Q: What does r2SCAN give for SrIn<sub>2</sub>O<sub>4</sub> (strontium indium oxide) in Pnma, #62?
A: The lattice thermal conductivity in its best direction at 300 K by the Boltzmann equation in r2SCAN is 10.52 W/(m K).

Task: estimate the HSE06 result for Ag<sub>3</sub>SbO<sub>4</sub> in P4<sub>1</sub>22, #91.
Answer: theoretical band gap 1.07 eV

Task: estimate the HSE06 result for Ac2MnO5 in Pnma (temperature: 300).
Answer: share of the heat-carrying phonons' scattering that is by four-phonon collisions at 300 K by the Boltzmann equation in HSE06 12.7 % and free path beyond which half of the heat is carried at 300 K by the Boltzmann equation in HSE06 3.8 nm

Task: estimate the r2SCAN result for MgCd<sub>2</sub>Te<sub>3</sub> in Imm2, #44 (temperature: 300).
Answer: lattice thermal conductivity in its best direction at 300 K by the Boltzmann equation in r2SCAN 5.19 W/(m K), mean lattice thermal conductivity with one isotope of each element at 300 K by the Boltzmann equation in r2SCAN 5.08 W/(m K), share of the heat-carrying phonons' scattering that is by four-phonon collisions at 300 K by the Boltzmann equation in r2SCAN 22.4 %, free path beyond which half of the heat is carried at 300 K by the Boltzmann equation in r2SCAN 187.8 nm, lattice thermal conductivity along a at 300 K by the Boltzmann equation in r2SCAN 5.19 W/(m K) and lattice thermal conductivity along b at 300 K by the Boltzmann equation in r2SCAN 4.79 W/(m K)